First-principles data

Calculations on Ga2Si2O7 (space group C2/m) with PET-OMAD-S (machine-learned potential) yield a K0 of 180 GPa.
Calculations on V2NiSi2 (space group P4/mbm) with PET-OMat-S (machine-learned potential) yield a K0 of 174 GPa.
With GGA-PBEsol, we obtain for Ga4InAs5 (space group I-4m2) a K0 of 66 GPa.
With GGA-PBEsol, we obtain for TaAgAl (space group P4/nmm) a K0 of 135 GPa.